compound, system, functional, remark, result
amorphous In-Zn oxide (In:Zn = 5:1), "In atom (neighbours O at 2.07, 2.10, 2.34 and 2.52 Å; H at 1.80 Å; nearest metal In at 3.25 Å; 1.8 Å from the defect) at an O vacancy holding two H (charge 0; as two H on metals; the missing O was bonded to 2 In and 1 Zn; nearest metals Zn at 2.0 Å, In at 2.2 Å, In at 2.5 Å, Zn at 2.7 Å and In at 3.5 Å)", LAK on r²SCAN geometries, "such values missed their lab check, which had only other elements; a learned potential made the glass; includes a lasting rearrangement of the glass", ¹¹⁵In quadrupolar coupling constant C_Q 363 MHz; quadrupolar asymmetry 0.42
a-In-Ga-O (cation ratio In:Ga = 3:1), "In atom (bonded to 5 O at 2.08 to 2.17 Å), melt-quench model no. 6, without defects", LAK on r²SCAN geometries, "such values missed their lab check, which had only other elements; a learned potential made the glass", ¹¹⁵In quadrupolar coupling constant C_Q 246 MHz
a-In-Zn-O (cation ratio In:Zn = 1:2), "In atom (bonded to 6 O at 2.11 to 2.27 Å) (the lower in coupling of 2 such), melt-quench model no. 3, without defects", r²SCAN with semicore states, "such values missed their lab check, which had only other elements; a learned potential made the glass; the sign means little, as η is near 1", ¹¹⁵In quadrupolar coupling constant C_Q 55 MHz
amorphous In-Ga-Zn oxide (In:Ga:Zn = 3:2:1), "In atom (bonded to 4 O and 1 H; to 4 O without the defect; 2.13 Å from the defect) at interstitial H (charge -1; as H on metal; nearest metals Ga at 1.7 Å, In at 2.1 Å, In at 2.1 Å, In at 2.9 Å and Ga at 3.2 Å)", DFT (r2SCAN), "such values missed their lab check, which had only other elements; a learned potential made the glass; usually not the lowest form at this charge", ¹¹⁵In quadrupolar coupling constant C_Q 272 MHz; quadrupolar asymmetry 0.17
amorphous-phase In2O3, "In atom (bonded to 5 O; to 6 O without the defect; 2.34 Å from the defect) at an O vacancy (charge +2; the missing O was bonded to 4 In; nearest metals In at 2.3 Å, In at 2.5 Å, In at 2.5 Å, In at 2.7 Å and In at 3.7 Å)", LAK on r²SCAN geometries, "such values missed their lab check, which had only other elements; a learned potential made the glass", ¹¹⁵In quadrupolar coupling constant C_Q -148 MHz
a-In-Ga-O (cation ratio In:Ga = 2:1), "In atom (bonded to 5 O; to 6 O without the defect; 3.01 Å from the defect) at interstitial H (charge +1; as a hydroxyl; nearest metals In at 2.3 Å, Ga at 2.4 Å, Ga at 2.7 Å, In at 3.0 Å and In at 3.2 Å)", DFT (r2SCAN), "such values missed their lab check, which had only other elements; a learned potential made the glass", ¹¹⁵In quadrupolar coupling constant C_Q -200 MHz; quadrupolar asymmetry 0.61
a-In-Zn-O (cation ratio In:Zn = 2:1), "In atom (bonded to 5 O at 2.04 to 2.21 Å), melt-quench model no. 3, without defects", r²SCAN with semicore states, "such values missed their lab check, which had only other elements; a learned potential made the glass", ¹¹⁵In quadrupolar coupling constant C_Q 392 MHz
"amorphous mixed oxide of indium, gallium and zinc in the atomic proportions 2:1:2", "In atom (with a share of the trapped electrons; neighbours O at 2.12, 2.22 and 2.29 Å; nearest metal Ga at 2.73 Å; 1.62 Å from the defect) at an O vacancy holding one H (charge -1; as H on metal; the missing O was bonded to 2 In and 1 Ga; nearest metals Ga at 1.6 Å, In at 1.6 Å, In at 2.8 Å, Ga at 3.2 Å and Zn at 3.5 Å)", LAK on r²SCAN geometries, "such values missed their lab check, which had only other elements; a learned potential made the glass; it may ionize in a larger cell; metals trap two of the electrons, and in HSE06 such forms are almost never as stable as charge +1", ¹¹⁵In quadrupolar coupling constant C_Q -408 MHz; quadrupolar asymmetry 0.21
"amorphous mixed oxide of indium, gallium and zinc in the atomic proportions 3:1:1", "In atom (bonded to 6 O at 2.13 to 2.26 Å), melt-quench model no. 6, without defects", LAK on r²SCAN geometries, "such values missed their lab check, which had only other elements; a learned potential made the glass", ¹¹⁵In quadrupolar coupling constant C_Q 128 MHz
"amorphous mixed oxide of indium, gallium and zinc in the atomic proportions 4:1:1", "In atom (with a share of the trapped electrons; neighbours O at 2.07, 2.10 and 2.19 Å; nearest metal In at 2.66 Å; 1.47 Å from the defect) at an O vacancy (charge 0; the missing O was bonded to 3 In; nearest metals In at 1.5 Å, In at 2.3 Å, In at 2.8 Å, In at 3.8 Å and In at 3.9 Å)", DFT (r2SCAN), "such values missed their lab check, which had only other elements; a learned potential made the glass; includes a lasting rearrangement of the glass", ¹¹⁵In quadrupolar coupling constant C_Q -451 MHz; quadrupolar asymmetry 0.30
"amorphous mixed oxide of indium, gallium and zinc in the atomic proportions 5:1:6", "In atom (bonded to 5 O at 2.05 to 2.31 Å), melt-quench model no. 5, without defects", r²SCAN with semicore states, "such values missed their lab check, which had only other elements; a learned potential made the glass", ¹¹⁵In quadrupolar coupling constant C_Q -251 MHz
"amorphous mixed oxide of indium, gallium and zinc in the atomic proportions 10:1:1", "In atom (bonded to 5 O; 3.45 Å from the defect) at an O vacancy (charge +2; the missing O was bonded to 2 In and 1 Ga; nearest metals Ga at 2.1 Å, In at 2.4 Å, In at 2.4 Å, Zn at 2.9 Å and In at 3.5 Å)", HSE06 on r²SCAN geometries, "such values missed their lab check, which had only other elements; a learned potential made the glass; the sign means little, as η is near 1", ¹¹⁵In quadrupolar coupling constant C_Q -173 MHz
low-density non-crystalline InGaZnO4 (mass density 5.24 g/cm³), "In atom (bonded to 5 O; 3.31 Å from the defect) at an O vacancy with one H 2.5 Å away (charge -1; as H on metal; the missing O was bonded to 1 In and 2 Zn; the metals nearest to the vacant site are Zn at 1.2 Å, In at 1.9 Å, Zn at 2.8 Å, Ga at 3.1 Å and Ga at 3.4 Å)", LAK on r²SCAN geometries, "such values missed their lab check, which had only other elements; a learned potential made the glass; metals trap two of the electrons, and in HSE06 such forms are almost never as stable as charge +1", ¹¹⁵In quadrupolar coupling constant C_Q 41 MHz
"amorphous mixed oxide of indium, gallium and zinc in the atomic proportions 2:3:1", "In atom (bonded to 4 O; 2.88 Å from the defect) at interstitial H (charge -1; as H on metal; nearest metals Ga at 1.5 Å, Ga at 2.5 Å, Ga at 2.7 Å, In at 2.9 Å and In at 3.2 Å)", DFT (r2SCAN), "such values missed their lab check, which had only other elements; a learned potential made the glass; usually not the lowest form at this charge", ¹¹⁵In quadrupolar coupling constant C_Q 282 MHz; quadrupolar asymmetry 0.57
"amorphous mixed oxide of indium, gallium and zinc in the atomic proportions 1:1:2", "In atom (bonded to 6 O; 2.82 Å from the defect) at interstitial H (charge -1; as a hydroxyl; nearest metals Zn at 2.5 Å, Zn at 2.6 Å, Zn at 2.6 Å, Zn at 2.6 Å and In at 2.7 Å)", LAK on r²SCAN geometries, "such values missed their lab check, which had only other elements; a learned potential made the glass; it may ionize in a larger cell; metals trap two of the electrons, and in HSE06 such forms are almost never as stable as charge +1; includes a lasting rearrangement of the glass", ¹¹⁵In quadrupolar coupling constant C_Q -273 MHz
"amorphous mixed oxide of indium, gallium and zinc in the atomic proportions 2:1:3", "In atom (bonded to 4 O and 1 H; to 5 O without the defect; 1.88 Å from the defect) at interstitial H (charge -1; as H on metal; nearest metals Zn at 1.7 Å, In at 1.9 Å, Zn at 2.9 Å, Zn at 3.4 Å and Ga at 3.5 Å)", LAK on r²SCAN geometries, "such values missed their lab check, which had only other elements; a learned potential made the glass; usually not the lowest form at this charge; includes a lasting rearrangement of the glass", ¹¹⁵In quadrupolar coupling constant C_Q 220 MHz